DFT results

amorphous Ga-Zn oxide (Ga:Zn = 1:2), Zn atom (bonded to 4 O; 2.36 Å from the defect) at interstitial H (charge -1; as a hydroxyl; nearest metals Zn at 2.4 Å, Ga at 2.5 Å, Zn at 2.5 Å, Zn at 2.5 Å and Ga at 3.0 Å) by r2SCAN (remark: such values missed their lab check; a learned potential made the glass; metals trap two of the electrons, and in HSE06 such forms are almost never as stable as charge +1) -> ⁶⁷Zn C_Q -28.9 MHz, quadrupolar asymmetry parameter ηQ 0.60
bare diamond(100), with symmetric dimers (2×1), removal of one surface atom as C(g), periodic surface cell, 1.01 nm² in area by HSE06//r2SCAN+rVV10 (remark: not checked against measurements; an upper bound; r2SCAN+rVV10's magnetism here may be an artefact) -> energy cost of removal at the easiest site found, with any ligands abstracted from the surface 10.34 eV
Sc substituting for Al at the Σ11 (113)[1-10] symmetric tilt grain boundary in L12 Al3Sc, solute concentration per unit boundary area: 0.9 nm⁻² by PBEsol (remark: not checked against measurements) -> E_seg (best site, relative to the matching site in bulk Al3Sc, negative if bound) -0.52 eV
ordered Hf0.5Zr0.5O2 (Pc), V(Hf)-V(O) pair, polar orthorhombic, layer-by-layer Hf/Zr ordering on (001), defect charge -1, total spin 1/2, O site (nearest neighbors: 2 Hf + 1 Zr, avg. 2.11 Å), defect point group ≈ C1 by PBEsol on HSE06 geometries (remark: this charge is never the stable one) -> net unpaired spin on all hafnium atoms combined 0.00 electrons, net unpaired spin on all oxygen atoms combined 1.02 electrons, net unpaired spin on all zirconium atoms combined -0.02 electrons
gas-phase dissociation GaMeBr → GaMe + Br by B2GP-PLYP-D3(BJ)//ωB97X-D3(BJ) (remark: not checked against measurements) -> bond dissociation energy D_0 2.39 eV
TiN(001)–amorphous HfO2–TiN(001) junction with O added at an areal density of 5.2 nm⁻², O atom (bonded to 1 Al at 1.77 Å and 2 Hf at 2.12 to 2.16 Å; bonded to the added Al; 2.1 Å into the amorphous HfO2 from the electrode's outer plane) at Al on Ti's site (0.9 Å outside the electrode's outer plane) in a stack by r2SCAN ΔSCF (remark: atoms' shifts narrowly missed their lab check; one small model of the interface; the stack has a lower, rebuilt form; includes a wider rearrangement of the stack; atoms move off their sites) -> O 1s core-level shift relative to the same atom in the defect-free structure 0.65 eV
half-OH, half-H terminated Si(100)-(2×1) surface (one of each per dimer, every OH on the same side of the row), etch step (*Si)2(*SiH)Si(OH) + HF(g) → (*Si)2SiF(OH) + *SiH2 (HF breaking the Si-Si dimer bond), periodic surface cell, 1.18 nm² in area by r2SCAN+rVV10 -> r(Si-F) at the TS, bond formed 2.12 Å, r(Si-H) at the TS, bond formed 1.76 Å, F-H separation at the saddle point (bond broken in the reaction) 1.25 Å, Si···Si separation in the transition state, a bond that is broken 2.90 Å, lower bound on ν‡, the imaginary frequency at the saddle point 1000 1/cm
a 3-layer stack of InSe in AbbA BccB CaaC stacking, sites lettered from the bottom, anions in capitals by optB86b-vdW (remark: not checked against measurements) -> van der Waals gap between the facing atomic planes of layers 1 and 2 from the bottom 3.011 Å, van der Waals gap between the facing atomic planes of layers 2 and 3 from the bottom 3.011 Å
gaseous SOF⁻, singlet, anion of: fluorooxosulfur by ωB97X-D3(BJ) -> stockholder (Hirshfeld) charge on S -0.19 e, stockholder (Hirshfeld) charge on O -0.51 e, stockholder (Hirshfeld) charge on F -0.30 e
α-cristobalite SiO2(101) with 4.9 single silanols per nm², reaction O-AlEt2* + H → O-AlEt(CH2CH2)* + H2 (hydrogen abstraction by a radical; following O-H* + AlEt3 → O-AlEt2* + C2H6; the grafted Al is bonded to one O and one OH of the surface), 1.63 nm² cell by r2SCAN+rVV10 -> ZPE correction to the activation energy relative to the adsorbed state -0.07 eV, ΔZPE (separated reactants → transition state) -0.06 eV, ZPE correction to the reaction energy from separated reactants to separated products -0.10 eV
bare C54-phase TiSi2(001), O atom (bonded to Ru, and to Ti of the surface; one of 2 alike) of intact adsorbed RuO4, 0.64 nm⁻² coverage by r2SCAN+rVV10 (remark: the thin slab distorts; the surface is metastable, as it has a lower form; partly dissociated, with a bond stretched by over 18%; at best metastable, as a reacted form is lower; a bond of the surface opens) -> O–Ru bond length 2.05 Å, O–Ti bond length to the surface 1.73 Å, vertical distance above the highest heavy atom of the adsorbate-free surface 1.9 Å
the gas-phase ligand exchange Ru(C2H5)Cp(CO)2 + AlCl3 → Ru(C2H5)Cl(CO)2 + AlCpCl2 by transition-state theory with Eckart tunneling on ωB97M-V//ωB97X-D3(BJ) (remark: not checked against measurements; in ωB97M-V at 300 °C it's limited by the products' separation, so only an upper bound) -> log₁₀[k∞(100 °C)/(cm³ molec⁻¹ s⁻¹)] -29.8, log₁₀[k∞(200 °C)/(cm³ molec⁻¹ s⁻¹)] -25.1, log₁₀[k∞(300 °C)/(cm³ molec⁻¹ s⁻¹)] -22.0, log₁₀[k∞(400 °C)/(cm³ molec⁻¹ s⁻¹)] -19.9
zinc blende Ge0.5Si0.5 (F-43m), Sn(Si) defect, ordered structure, neutral defects at 1 × 10²⁰ cm⁻³, 300 K, RTA by HSE06 (partly with r2SCAN force constants) + T-matrix and Boltzmann transport (remark: the same calculation in r2SCAN missed its lab check; the real, disordered material conducts heat much less well) -> phonon frequency at 50% thermal conductivity accumulation 1.5 THz, phonon mean free path at 50% cumulative thermal conductivity 590 nm
nickel (Ni) (Fm-3m), vacancy-trapped chlorine, ferromagnetic, Cl with 12 Ni neighbors, vacancy formation included, Cl referenced to gas-phase Cl2 by RPBE (remark: not checked against measurements) -> E_sol (no ZPE) 2.53 eV, heat of solution with zero-point correction 2.53 eV
indium gallium zinc oxide (InGaZnO4) (P2/m), Mn(Ga) defect, Ga and Zn ordered in rows, charge 0, spin 2, about Cs symmetry, nucleus: Mn with 5 O at 1.90 to 1.97 Å, part of the defect and with the most spin by PBEsol on HSE06 geometries -> N↑ − N↓ in the atom's Voronoi cell 3.597 electrons
gaseous BBrI2, name: bromodiiodoborane by ωB97M-V without VV10//ωB97X-D3(BJ) (remark: not checked against measurements) -> static isotropic electronic polarizability α_iso 15.6 Å³
O vacancy with added H near the interface of SiO2 on the polar faces of 4H-SiC, 0.9 Å into a-SiO2 from interface 1 (a-SiO2 on Si-face (0001) 4H-SiC) by TASK (remark: one site in one model; a metastable level in HSE06; the passivant doesn't stay bonded at the defect; the same calculation in HSE06 missed its lab check) -> thermodynamic transition level ε(+3/+2) relative to the 4H-SiC valence band maximum 0.50 eV
an isolated pair of neutral Ge and Re atoms, lowest electronic state found, head-on collision, by centre-of-mass energy by scalar-relativistic MP2 (remark: not checked against measurements; lacks spin-orbit coupling, which matters here; less sure, as one determinant describes the pair poorly) -> closest-approach distance at 10 eV 1.589 Å, closest-approach distance at 30 eV 1.388 Å
In-doped 3C-SiC (F-43m) with 3.12% of the C sites substituted (1.5×10²¹ cm⁻³), neutral dopant in a -43m configuration, repeated periodically, cell clamped at the dopant-free r2SCAN lattice by r2SCAN (remark: not checked against measurements) -> mean In nearest-neighbour bond length 2.284 Å, distance of In from the ideal lattice position 0.00 Å, magnetic moment per dopant atom 1.06 Bohr magnetons, mean undoped-host bond length at the substitution site 1.887 Å
amorphous Ga-Zn oxide (Ga:Zn = 1:5), O atom (bonded to 1 Ga and 3 Zn; 2.91 Å from the defect) at an O vacancy holding one H (charge +1; as H on metal; the missing O was bonded to 2 Ga and 1 Zn; nearest metals Ga at 1.7 Å, Zn at 1.8 Å, Ga at 3.0 Å, Zn at 3.5 Å and Zn at 3.5 Å) by HSE06 on r2SCAN geometries (remark: such values missed their lab check; a learned potential made the glass; includes a lasting rearrangement of the glass) -> ¹⁷O quadrupolar coupling constant C_Q 2.15 MHz
aqueous conversion of [In(C2H3O2)2(H2O)4]⁺ (octahedral, singlet, ligand bound by 2 carboxyl O) to [In(C2H3O2)2(H2O)5]⁺ (pentagonal bipyramidal, singlet, ligand bound by 2 carboxyl O), balanced by liquid water; ligand, in any protonation state: acetate by ωB97M-V/SMD//B3LYP-D4 with no outer waters (remark: not checked against measurements) -> ΔG° at 25 °C 19.3 kJ/mol
gas-phase dissociative ionization e⁻ + GeH2(NMe2) → GeH2⁺ (as loosely held pieces) + NMe2 + 2 e⁻ by PBE0-D3(BJ)//ωB97X-D3(BJ) (remark: not checked against measurements) -> thermochemical onset at 0 K 10.93 eV
amorphous TiO2 surface with an OH density of 4.1 nm⁻², tetrakis(dimethylamido)hafnium adsorbed on a full inhibitor layer of butanethiol (bound by BuSH + OH* → C4H9S* + H2O; 2.7 per nm²), less one molecule per cell,, 1.46 nm² of surface per supercell by rev-vdW-DF2//r2SCAN+rVV10 (remark: not checked against measurements; one patch of a glass that a learned potential made) -> non-dissociative adsorption energy (negative if bound) -1.65 eV
3C-carborundum (F-43m), N(C)-V(Si) pair, 3C polytype, charge 0, spin 3/2, about C3v symmetry, nucleus: Si with 4 C at 1.88 to 1.89 Å, 4.61 Å from the atom with the most spin, mean of 6 alike by HSE06 (remark: a state with opposed spins is lower; not HSE06's ground state; the isotropic part lacks core polarization) -> smallest-magnitude principal value of the ²⁹Si hyperfine tensor -1.65 MHz, ²⁹Si hyperfine parameter A2 (principal values ordered by magnitude) -1.70 MHz, ²⁹Si principal hyperfine coupling constant of largest magnitude -2.93 MHz
Sc-doped polar orthorhombic HfO2 (Pca2₁) with Sc on 12.5% of cation sites and charge-compensating vacancies on 3.12% of O sites, no applied stress, one SQS realization with cell contents Hf28Sc4O62 by PBEsol (remark: not checked against measurements) -> lattice parameter a 5.202 Å, unit-cell parameter b 5.027 Å, lattice parameter c 5.052 Å
beta-Si3N4 (P63/m), C on N's site, charge 0, spin 1/2, on the N site with 3 Si at a mean 1.73 Å, about C3h symmetry, nucleus: N with 3 Si at 1.73 to 1.74 Å, 2.88 Å from the atom with the most spin, mean of 6 alike by HSE06 -> smallest-magnitude principal value of the ¹⁴N hyperfine tensor 1.39 MHz, intermediate-magnitude principal value of the ¹⁴N hyperfine tensor 1.43 MHz, A(¹⁴N) principal value (largest in magnitude) 3.89 MHz, core spin-polarisation contribution to the ¹⁴N Fermi contact term -0.61 MHz
trivanadium silicide (V3Si) (Pm-3n), Si lattice sites left vacant at random, 25% of Si sites, equivalent to 6.2 per 100 total lattice sites by PBEsol (remark: many defects may have changed form on relaxing) -> typical spacing from one silicon atom to the closest other silicon atom 3.92 Å, typical distance d(Si–V) to the closest V atom 2.53 Å, typical spacing from one vanadium atom to the closest other vanadium atom 2.30 Å
the reaction HCN* → CH* + N* on Al-terminated γ-TiAl(110) by rev-vdW-DF2 -> length of the breaking C-N bond in the transition state 1.85 Å, magnitude of the imaginary frequency at the transition state in the rigid-slab approximation 473 1/cm, net Bader charge of the adsorbate at the transition state -2.98 e, E_ZPE(TS) − E_ZPE(IS) -0.07 eV
Ta at the Σ11 (332)[1-10] symmetric tilt grain boundary in bcc Mo, one solute per 0.93 nm² of boundary area by r2SCAN (remark: not checked against measurements) -> energy change on moving the solute from a substitutional site in bulk Mo to its most stable site on either fracture surface -0.01 eV
removal of OAc from gaseous In(OAc)3 to leave In(OAc)2 by r2SCAN-D4//ωB97X-D3(BJ) (remark: not checked against measurements) -> bond dissociation energy D_0 3.78 eV
F_i defect in amorphous In-Ga-Zn oxide, cation ratio In:Ga:Zn = 1:3:2, fluoride when the charge is -1, with F bonds of 2.12 Å to In, 2.35 Å to Zn and 2.39 Å to a second In, Fermi level at the CB minimum, μ_F taken from ½F2 by r2SCAN (remark: a learned potential made the glass; not checked against measurements; one site in one model) -> formation energy in charge state -1 -3.43 eV
(010)-oriented α-MoO3 with 10.8 HF/nm² adsorbed on a previously adsorbate-free surface, removal of one surface atom as H2O(g), periodic surface cell, 1.29 nm² in area by HSE06//r2SCAN+rVV10 (remark: not checked against measurements; a rebuilt layer, which a real surface needn't reach; an upper bound; the slab may be too thin) -> energy cost of removal at the easiest site found, with any ligands abstracted from the surface 0.72 eV